Simulation summary

| Crystal | Space group | System | Theory | Net spin on the atom (in its Voronoi cell) [electrons] |
|---|---|---|---|---|
| zinc-blende gallium(III) phosphide | - | point defect P(Ga), charge -1, spin 1/2, about C3v symmetry, nucleus: Ga with 4 P at 2.35 to 2.36 Å, 6.93 Å from the atom with the most spin, mean of 3 alike | PBEsol on HSE06 geometries | 0.005 |
| ordered Hf0.5Zr0.5O2 | Pc | F(O)-Ti(Hf), polar orthorhombic phase, Hf and Zr in alternate (001) planes, charge +2, spin 1/2, on the O site with 1 Hf and 2 Zr at a mean 2.11 Å, about C1 symmetry, nucleus: Ti with 6 O at 1.88 to 2.11 Å and 1 F at 2.44 Å, part of the defect, 2.1 Å from the atom with the most spin | r2SCAN on HSE06 geometries | -0.035 |
| silicon-I | - | S(Si)-Ni(i), charge +1, spin 1/2, about C1 symmetry, nucleus: Ni with 1 S at 2.22 Å and 5 Si at 2.28 to 2.57 Å, part of the defect and with the most spin | PBEsol on HSE06 geometries | 0.156 |
| monoclinic zirconium dioxide | - | vanadium at the zirconium position, charge -1, spin 1, about C1 symmetry, nucleus: Zr with 7 O at 2.08 to 2.27 Å, 3.42 Å from the atom with the most spin | DD-PBE0 on HSE06 geometries | 0.002 |